Calculated properties

According to GGA-PBEsol, the (101) surface of tetragonal pentavanadium trisilicide (V5Si3) (I4/mcm) has a surface energy σ of 2.61 J/m².